Computed values

RPBE gives diffusion of the Si vacancy along the coincidence interface of B20 CoSi(001) with bcc Ta(110) (matched at 6:15 surface cells, rotated by 1°, Ta strained by 2.7% and -3.2%) (remark: the same calculation in r2SCAN missed its lab check; an idealized interface; not relaxed in its magnetic state; the interface was relaxed in a higher electronic state) a migration barrier (along [100]) of 1.76 eV, a migration barrier (along [010]) of 1.82 eV, a migration barrier in the easiest direction minus the bulk's of 0.85 eV and a migration barrier in the easiest direction minus the bulk's, plus the segregation energy of -0.39 eV. HSE06 on r²SCAN geometries predicts that an In atom (neighbours O at 2.10, 2.10, 2.16, 2.17, 2.21 and 2.45 Å; nearest metal Ga at 3.06 Å; 5.3 Å from the defect) at an O vacancy with one H 4.1 Å away (charge 0; as H on metal; the missing O was bonded to 2 In, 1 Ga and 1 Zn; the metals nearest to the vacant site are In at 1.9 Å, In at 2.1 Å, Zn at 2.2 Å, Ga at 3.3 Å and Ga at 3.4 Å) in InGaZnO₄ in the amorphous phase (remark: not checked against measurements; a learned potential made the glass; it may ionize in a larger cell; this method's Ga and In couplings were 30 to 70% too small in two measured radicals; the isotropic part lacks core polarization; this form is never the stable one in HSE06) has an isotropic ¹¹⁵In hyperfine coupling of 110 MHz, a principal ¹¹⁵In hyperfine value (smallest in size) of 108 MHz, a principal ¹¹⁵In hyperfine value (middle in size) of 108 MHz and a principal ¹¹⁵In hyperfine value (largest in size) of 113 MHz. harmonic transition-state theory on r²SCAN+rVV10//rev-vdW-DF2 gives the reaction ScCp2Cl* → ScCpCl* + (Cp)* on Al/Sc-terminated Al3Sc(111) precovered with 10.3 H per nm² (2.03 nm² cell) (remark: the same calculation in rev-vdW-DF2 missed its lab check on clean surfaces' barriers; DFT didn't follow the whole path; may be too fast, as any rise to the separated fragments isn't counted) a log10 of the forward rate constant in s⁻¹ (200 °C) of 0.9, a log10 of the forward rate constant in s⁻¹ (300 °C) of 3.0 and a log10 of the forward rate constant in s⁻¹ (400 °C) of 4.4. r²SCAN+rVV10 gives the F-decorated V_O near the interface between amorphous Al₂O₃ and monolayer WSe₂ (1.7 Å into the amorphous Al2O3 from interface 1) (remark: one site in one model; shallow levels aren't counted) a stable charge across the gap of monolayer WSe2 of 1 e. r2SCAN gives an In atom (bonded to 4 O; 3.82 Å from the defect) at an O vacancy (charge 0; the missing O was bonded to 1 In, 1 Ga and 1 Zn; nearest metals Ga at 1.7 Å, Zn at 1.8 Å, Zn at 2.6 Å, In at 2.9 Å and Ga at 3.7 Å) in amorphous InGaZnO_x (In/Ga/Zn molar ratio 2/1/2) (remark: not checked against measurements; a learned potential made the glass; with the core hole its sign may differ) an initial-state In 1s binding-energy shift (relative to its element's mean in the defect-free film) of -0.01 eV and an initial-state In 1s binding-energy shift (relative to the same atom without the defect) of -0.15 eV. r²SCAN+rVV10 on rev-vdW-DF2 geometries predicts that an ordered monolayer of the alcohol C10H5F17O (R-OH → RO* + H*, R = 1H,1H,2H,2H-perfluorodecyl, H* on a surface anion) on bare (001)-oriented monoclinic HfO₂ surface (remark: this kind of calculation missed its lab check; at one density or more, the reference surface relaxed to a lower form) has a packing density with the lowest energy per molecule (out of 1.9, 2.53 and 3.79) of 1.90 molecules/nm². PBEsol on HSE06 geometries predicts that a palladium dopant on an indium site (Pd_In) in c-indium(III) oxide (charge 0, spin 1/2, on the In site with 6 O at a mean 2.18 Å, about Ci symmetry, nucleus: Pd with 6 O at 2.06 to 2.27 Å, part of the defect and with the most spin) has a net spin on the atom (in its Voronoi cell) of 0.554 electrons. binary-encounter-Bethe (BEB) theory on G0W0 levels//ωB97X-D3(BJ) gives gaseous GaCl2(OH) (name: dichloro(hydroxo)gallium) (remark: not checked against measurements) an electron-impact ionization rate coefficient (Maxwellian electrons, kT = 2 eV) of 1.4e-16 m³/s, an electron-impact ionization rate coefficient (Maxwellian electrons, kT = 3 eV) of 1.6e-15 m³/s, an electron-impact ionization rate coefficient (Maxwellian electrons, kT = 5 eV) of 1.2e-14 m³/s and an electron-impact ionization rate coefficient (Maxwellian electrons, kT = 10 eV) of 7e-14 m³/s. rev-vdW-DF2 gives an ordered monolayer of the thiol C4H10S (R-SH → RS* + ½ H2, R = butyl) on bare Cu(110) (4.46 molecules per nm², 2 per cell) (remark: not checked against measurements) a work function of the uncoated surface of 4.72 eV. PBEsol on HSE06 geometries predicts that C on N's site next to C on N's site in BN [F-43m] (charge -1, spin 1/2, about C2v symmetry, nucleus: N with 4 B at 1.55 to 1.58 Å, 2.56 Å from the atom with the most spin, mean of 4 alike) has an isotropic ¹⁴N hyperfine coupling a of 1.45 MHz, an axial ¹⁴N hyperfine coupling b (A∥ = a + 2b) of 0.83 MHz, a quadrupole coupling eQVzz/h of ¹⁴N of -0.21 MHz and a net spin on the atom (in its Voronoi cell) of 0.013 electrons. PBEsol + Kubo-Greenwood gives the amorphous phase of Ni₃₆Al₂₄O₄₀ (melt-quenched, begun with parallel moments, atoms at rest) (remark: this method missed its lab check on glasses; the cells have too few levels near the Fermi level for a sure extrapolation; the true value may be far higher, owing to localization; its elements have begun to separate, so it may depend on the cell's size; one sample has a void; a learned potential made the glass) a residual resistivity of one spin channel alone (spin parallel to the starting moments) of 2900 μΩ cm and a residual resistivity of one spin channel alone (spin antiparallel to the starting moments) of 920 μΩ cm. harmonic transition-state theory on r²SCAN+rVV10//rev-vdW-DF2 predicts that the reaction Ti(CH3)Cl3* → Ti(CH2)Cl3* + H* on Si-terminated C54-TiSi2(111) precovered with 17.6 H per nm² (1.36 nm² cell) (remark: the same calculation in rev-vdW-DF2 missed its lab check on clean surfaces' barriers; the layer has a lower arrangement that the search missed; the surface itself rearranges; the layer rearranges into a higher form than its reference, and a lower one may exist; the search may have missed a lower arrangement of the layer; may include a further rebuilding of the surface; may be too fast, as any rise to the separated fragments isn't counted) has a log10 of the reaction probability per collision from the gas (300 °C, if the layer doesn't block it) of -12.4. rev-vdW-DF2 with spin-orbit coupling gives a bilayer of ZrSSe (S-Zr-Se from the bottom) on HfSe2 in AbC AbC stacking (sites lettered from the bottom, anions in capitals, strained to a common lattice) (remark: not checked against measurements; rough, as the gap is nearly or fully closed) a valence band maximum relative to the vacuum above (at Γ) of -5.507 eV, a share of the valence band maximum on layer 1 from the bottom of 99 %, a share of the valence band maximum on layer 2 from the bottom of 1 %, a conduction band minimum relative to the vacuum above (at M) of -5.382 eV, a share of the conduction band minimum on layer 1 from the bottom of 11 % and a share of the conduction band minimum on layer 2 from the bottom of 89 %. DD-RSH-CAM predicts that interstitial Mn in Zn4SeS3 [P-43m] (an ordered alloy) (remark: this charge state isn't settled) has a distance from the Mn atom to its nearest neighbour, S (charge +2) of 2.38 Å, a distance from the Mn atom to its nearest neighbour, S (charge +1) of 2.36 Å and a distance from the Mn atom to its nearest neighbour, S (charge -1) of 2.43 Å. HISS gives an O vacancy in the near-interface region of amorphous Al₂O₃ on (001)-oriented bixbyite In₂O₃ (4.1 Å into the amorphous Al2O3 from interface 2, at a site bonded to 3 Al) (remark: one site in one model; a nearby site is lower; a lower state of another sort isn't counted; not converged with the cell's size; a lower structure may be missing; the same calculation in HSE06 missed its lab check) an effective correlation energy U (charge +1) of -0.85 eV. r2SCAN gives an In atom (with a share of the trapped electrons; neighbours O at 2.15, 2.26, 2.30, 2.37 and 2.62 Å; nearest metal In at 2.90 Å; 2.84 Å from the defect) at interstitial H (charge -1; as a hydroxyl; nearest metals Zn at 2.6 Å, Zn at 2.7 Å, Ga at 2.7 Å, In at 2.8 Å and Ga at 2.9 Å) in amorphous InGaZnO_x (In/Ga/Zn molar ratio 1/3/2) (remark: a learned potential made the glass; metals trap two of the electrons, and in HSE06 such forms are almost never as stable as charge +1) a gain of s electrons in the atom's sphere (relative to the same atom without the defect) of 0.09. LC-ωPBE predicts that a Si dangling bond (backed by three Si) near the interface of HfO2 on Si(001) (0.7 Å into the Si from interface 2, the lower (001) face of Si against HfO2, total charge 0, reaction: Si• + H2S → Si-SH + H) (remark: one path at one site in one model; a route with other bond changes is lower; the released atom ends up bonded, not free; not checked against measurements) has an energy of the transition state relative to the neutral dangling bond alone and H2S in the gas of 0.62 eV. HSE06 on r²SCAN geometries gives an O atom (bonded to 2 In and 2 Zn; 2.66 Å from the defect) at interstitial H (charge -1; as H on metal; nearest metals Zn at 1.8 Å, In at 2.0 Å, In at 2.1 Å, Zn at 2.9 Å and Zn at 2.9 Å) in a-In-Zn-O (cation ratio In:Zn = 1:2) (remark: such values missed their lab check; a learned potential made the glass; usually not the lowest form at this charge; includes a lasting rearrangement of the glass) a quadrupole coupling C_Q of ¹⁷O of 2.74 MHz. r²SCAN+rVV10 gives a gain peak (mostly the antisymmetric deformation of CH3 bonded to C) in the infrared difference spectrum (after less before, reacting groups only, field normal to the surface, 20 cm-1 line width) of the step O-H* + Ru(EtCp)(dmpd) → O-Ru(dmpd)* + EtCpH (dmpd = 2,4-dimethylpentadienyl) on Q³ α-cristobalite SiO₂(101) surface (4.9 SiOH nm⁻²) (1.6 nm² cell) (remark: not checked against measurements; the product may have lower forms) an infrared intensity gained (per cell, as that of one line of the same height) of 9.0 km/mol. HSE06 ΔSCF on r²SCAN geometries gives an O atom (neighbours Zn at 1.94 Å (which has 4 O), Zn at 2.04 Å (4 O), In at 2.17 Å (6 O), In at 2.45 Å (4 O); 3.85 Å from the defect) at an O vacancy (charge 0; the missing O was bonded to 1 In and 2 Zn; nearest metals Zn at 1.7 Å, In at 1.8 Å, Zn at 2.3 Å, Zn at 3.4 Å and Zn at 3.5 Å) in a-In-Zn-O (cation ratio In:Zn = 1:1) (remark: not checked against measurements; a learned potential made the glass; the structure isn't a minimum in HSE06) a core-level O 1s binding-energy shift (relative to its element's mean in the defect-free film) of -0.47 eV. r²SCAN+rVV10//rev-vdW-DF2 gives NH₂NH adsorbed on the MeCp-precovered Rh(111) surface (1.9 MeCp/nm²) (1.57 nm² cell) (remark: the same calculation in rev-vdW-DF2 missed its lab check on clean surfaces; the slab's lower magnetic state isn't used) a formation energy (against NH3(g) and H2(g)) of 0.82 eV. optB86b-vdW gives a single H-MoTe₂ sheet lying on a polar single sheet of CuInP₂S₆ (√3×√3 on 1×1 cells, rotated by 30°, the polar layer strained to fit, the polar layer's dipole away from H-MoTe2, which lies on its side without the Cu) (remark: not checked against measurements; sensitive to the choice of valence shells) an interlayer binding energy of 22.52 meV/Å² and an interlayer spacing between the facing atomic planes of 3.290 Å. harmonic transition-state theory on rev-vdW-DF2 gives the elementary step *CH₃CH₂CH₂C → *CH₃CH₂CHC + *H on the Ni/Si-terminated (010) facet of NiSi in the cell setting with b < a < c (remark: this method missed its lab check on barriers) a log10 of the forward rate constant in s⁻¹ (200 °C) of 8.0, a log10 of the forward rate constant in s⁻¹ (300 °C) of 8.9, a log10 of the forward rate constant in s⁻¹ (400 °C) of 9.5 and a log10 of the backward rate constant in s⁻¹ (300 °C, per site at unit coverages) of 6.4. r2SCAN gives vacancy-mediated migration of germanium in Ti₂AlC [#194] (on Al's site, paired with a vacancy of Al) (remark: this method missed its lab check; diffusion in real samples may be far faster) an activation energy of diffusion with equilibrium vacancies (against bulk Al) of 3.81 eV.